Computed values

Ag$_3$CrO$_4$F (No. 215) / r2SCAN shifted to the HSE06 gap / linear absorption coefficient (direct transitions, 589 nm): 0.00 per μm / ideal solar cell efficiency for a 0.5 μm thick absorber with direct absorption only: 4.2 %
pyrite-type platinum diphosphide (No. 205) / r2SCAN shifted to the HSE06 gap / linear absorption coefficient (direct transitions, 589 nm): 0.00 per μm / ideal solar cell efficiency for a 0.5 μm thick absorber with direct absorption only: 15.3 %
TaCu3Po4 (P-43m) / r2SCAN+rVV10 shifted to the HSE06 gap / linear absorption coefficient (direct transitions, 589 nm): 8.0 per μm / ideal solar cell efficiency for a 0.5 μm thick absorber with direct absorption only: 14.1 %
Cs$_2$CaPuI$_6$ (No. 225) / r2SCAN+rVV10 shifted to the HSE06 gap / linear absorption coefficient (direct transitions, 589 nm): 4.7 per μm / ideal solar cell efficiency for a 0.5 μm thick absorber with direct absorption only: 28.5 %
Rb$_2$AgRhCl$_6$ (No. 225) / r2SCAN+rVV10 shifted to the HSE06 gap / linear absorption coefficient (direct transitions, 589 nm): 0.00 per μm / ideal solar cell efficiency for a 0.5 μm thick absorber with direct absorption only: 4.4 %
YNiSb (No. 216) / r2SCAN shifted to the HSE06 gap / linear absorption coefficient (direct transitions, 589 nm): 45 per μm / ideal solar cell efficiency for a 0.5 μm thick absorber with direct absorption only: 4.6 %
NiGaCr4Se8 (F-43m) / r2SCAN shifted to the HSE06 gap / linear absorption coefficient (direct transitions, 589 nm): 20 per μm / ideal solar cell efficiency for a 0.5 μm thick absorber with direct absorption only: 25.8 %
ordered In$_{0.25}$Ga$_{0.75}$Sb (No. 215) / r2SCAN+rVV10 shifted to the HSE06 gap / linear absorption coefficient (direct transitions, 589 nm): 33 per μm / ideal solar cell efficiency for a 0.5 μm thick absorber with direct absorption only: 15.1 %
LiHfNiAl (No. 216) / r2SCAN shifted to the HSE06 gap / linear absorption coefficient (direct transitions, 589 nm): 74 per μm / ideal solar cell efficiency for a 0.5 μm thick absorber with direct absorption only: 16.8 %
silver astatide (AgAt) (No. 216) / r2SCAN+rVV10 shifted to the HSE06 gap / linear absorption coefficient (direct transitions, 589 nm): 6.2 per μm / ideal solar cell efficiency for a 0.5 μm thick absorber with direct absorption only: 31.8 %
K$_2$TcBr$_6$ (No. 225) / r2SCAN+rVV10 shifted to the HSE06 gap / linear absorption coefficient (direct transitions, 589 nm): 0.00 per μm / ideal solar cell efficiency for a 0.5 μm thick absorber with direct absorption only: 7.1 %
LiScIrSb (No. 216) / r2SCAN shifted to the HSE06 gap / linear absorption coefficient (direct transitions, 589 nm): 16 per μm / ideal solar cell efficiency for a 0.5 μm thick absorber with direct absorption only: 27.6 %
SrCaAgSb (No. 216) / r2SCAN+rVV10 shifted to the HSE06 gap / linear absorption coefficient (direct transitions, 589 nm): 33 per μm / ideal solar cell efficiency for a 0.5 μm thick absorber with direct absorption only: 1.3 %
Ba2HfZrS6 (Fm-3m) / r2SCAN+rVV10 shifted to the HSE06 gap / linear absorption coefficient (direct transitions, 589 nm): 7.9 per μm / ideal solar cell efficiency for a 0.5 μm thick absorber with direct absorption only: 19.6 %
aluminum antimonide (AlSb) / r2SCAN+rVV10 shifted to the HSE06 gap / linear absorption coefficient (direct transitions, 589 nm): 0.00 per μm / ideal solar cell efficiency for a 0.5 μm thick absorber with direct absorption only: 10.1 %
Rb$_2$AgAsCl$_6$ (No. 225) / r2SCAN+rVV10 shifted to the HSE06 gap / linear absorption coefficient (direct transitions, 589 nm): 0.00 per μm / ideal solar cell efficiency for a 0.5 μm thick absorber with direct absorption only: 1.5 %